First-principles data

Within transition-state theory on HSE06-D3(BJ)//r²SCAN+rVV10 with a CCSD(T) cluster correction, the etch step (*O)SiF3 + HCl(g) → *OH + SiClF3(g) (HCl breaking the last Si-O back bond; once the site has reacted with 2 HF) on a-SiO2 with a free-OH surface coverage of 1.4 groups/nm² (scission of the 1.59 Å bond at the Si with starting bonds Si-F 1.56, 1.57, 1.58 Å and Si-O 1.59 Å, in-plane cell area 1.45 nm²) (remark: r2SCAN+rVV10 missed its lab check on barriers; one patch of a glass that a learned potential made; one site of one small amorphous model; the surface is metastable, as it has a lower form) is found to have a log10 of the rate of crossing the barrier in s⁻¹ (from the gas at 1 Torr, per free site, 25 °C) of -20.3, a log10 of the rate of crossing the barrier in s⁻¹ (from the gas at 1 Torr, per free site, 250 °C) of -10.8, a log10 of the rate of crossing the barrier in s⁻¹ (from the gas at 1 Torr, per free site, 600 °C) of -5.6, a log10 of the rate constant of crossing the barrier in s⁻¹ (from the adsorbed state, 25 °C) of -14.0 and a log10 of the rate constant of crossing the barrier in s⁻¹ (from the adsorbed state, 250 °C) of -3.3.